Calculated properties

Formula  Space group  Theory  Formation energy [eV per atom]
Ca4Mg3Zn  P4/mmm  r²SCAN  -0.11
rhombohedral CsPbSeF  R-3m  r2SCAN+rVV10  -1.70
monoclinic rubidium potassium aluminum fluoride RbK2AlF6  P21/c  r²SCAN  -3.41
In2HfO5  Pnma  r²SCAN  -2.47
orthorhombic tantalum vanadium cobalt carbide Ta6V3Co3C2  Imm2  r²SCAN  -0.40
tetragonal TiTa2Nb5 intermetallic  I4/mmm  r²SCAN  0.03
monoclinic magnesium scandium selenide MgSc5Se6  C2/m  r²SCAN  -1.72
monoclinic MnCo5Pt6 intermetallic  P2/m  r²SCAN  -0.23